Simulation summary

r2SCAN+rVV10 gives LaSb3S6 (space group #11) a hole effective mass along the b axis of 0.95 m_0, an effective mass of holes in the [101] direction of 1.3 m_0 and an effective mass of holes in the [10−1] direction of 2.8 m_0.
r²SCAN predicts that K2CoPt2S4 (space group #12) has an avg. Bader charge (K) of 0.84 e, an avg. Bader charge (Co) of 0.67 e, an avg. Bader charge (Pt) of 0.08 e and an avg. Bader charge (S) of -0.63 e.
r²SCAN predicts that RuGe (space group #221) has a K_0 of 234 GPa.
r²SCAN predicts that CsAu3Ga2 (space group #62) has a calculated fundamental gap including spin–orbit effects of 0.00 eV.
r2SCAN shifted to the HSE06 gap predicts that Ca2BN2Cl (space group #62) has an a-axis refractive index at 589 nm of 1.88, a refractive index along the b axis at 589 nm of 1.85 and a refractive index at 589 nm for light polarized along c of 2.02.
r²SCAN predicts that SrEuCu2S2F2 (space group #99) has an in-plane (ab) hole effective mass of 47 m_0.
r²SCAN predicts that Sr2Ag3Zn (space group #69) has a bare intraband plasma frequency ħω_p of 4.90 eV, a smallest principal Drude plasma energy ħω_p of 4.25 eV, a ħω of the lowest plasmon of 4.22 eV, an optical transparency window width ΔE above the plasmon of 0.00 eV, a Q_LSP (−ε′/ε″) at 633 nm of 0.86 and a solar energy absorption of an opaque layer of 31 %.
r2SCAN+U predicts that MgNi2O4 (space group #88) has a nearest-neighbour Ni–O distance of 1.88 Å and a nearest-neighbour Mg–O distance of 1.96 Å.